Q: What does TASK give for A15 PtV₃?
A: The mean density of states in a window of roughly ±0.4 eV centred on EF is 1.062 states/eV per atom.

Q: What does DFT-LDA give for the neutral point defect Hᵢ in KH (potassium hydride) (Fm3̄m, cubic) (32-site supercell, μ_K at the K-rich limit) (remark: doubtful: it includes the strain energy of another functional's geometry)?
A: The ΔEf is 1.97 eV.

Task: estimate the HSE06 hybrid DFT result for the point defect Si(Ga) (4-fold site) in Ga₃AgAu₄La₂ (C222, orthorhombic) (1 out of 9).
Answer: mean density of states in a window of roughly ±0.4 eV centred on EF 0.427 states/eV per atom

Task: estimate the PBEsol+D3(BJ) result for the neutral point defect Oᵢ in Au₄Mg₆Sr (P6̄m2, hexagonal) (periodic cell with 33 atoms).
Answer: mean density of states in a window of roughly ±0.4 eV centred on EF 0.396 states/eV per atom